Simulation summary

F8 In1 Zn2 (space group P-1) was studied in r²SCAN+rVV10, where its second-order elastic constant C45 equals 0.3 GPa, its second-order elastic constant C46 equals 3.1 GPa and its second-order elastic constant C56 equals 0.7 GPa. TiIr4Zn3 (space group I4/mmm) was studied in DFT-r2SCAN, where its second-order elastic constant C11 equals 402 GPa, its second-order elastic constant C12 equals 127 GPa, its second-order elastic constant C13 equals 191 GPa, its second-order elastic constant C33 equals 343 GPa, its second-order elastic constant C44 equals 131 GPa and its second-order elastic constant C66 equals 77.7 GPa. Ir2Al9 (space group P21/c) was studied in DFT-r2SCAN, where its ε2^inter(0.5 eV) equals 45, its ε2^inter(0.75 eV) equals 34, its ε2^inter(1 eV) equals 31, its ε2^inter(1.25 eV) equals 34, its ε2^inter(1.5 eV) equals 31 and its ε2^inter(2 eV) equals 25. Within DFT-r2SCAN, ordered Mg0.6Zn0.4 (space group P4_2/mnm) is found to have a ρλ figure of merit along the worst transport axis of 13.4 ×10⁻¹⁶ Ω m². Within DFT-r2SCAN, Co1 Er1 H6 (space group R-3m) is found to have an electron density-of-states effective mass of 2.3 m0, an effective density of states at the conduction band edge at 300 K of 8.8e+19 per cm³, a spacing of the two lowest CBs of 2.82 eV, a hole eff. mass of 0.46 m0, a hole DOS effective mass of 0.80 m0 and a hole effective density of states (Nv) at 300 K of 1.8e+19 per cm³. Within r²SCAN+U+rVV10, I6 Ti1 U1 (space group C2/m) is found to have an E_hull of 30 meV/atom, a ρ_calc of 5.31 g/cm³ and a formation energy with SOC of -1.050 eV/atom. Within DFT-r2SCAN, Ag1 Al2 Ca1 Zn2 (space group P-3m1) is found to have a ρλ figure of merit along the worst transport axis of 19.7 ×10⁻¹⁶ Ω m². Ca1 Se4 Y3 (space group Cmmm) was studied in DFT-r2SCAN, where its ε2^inter(3 eV) equals 0.93 and its ε2^inter(5 eV) equals 6.2.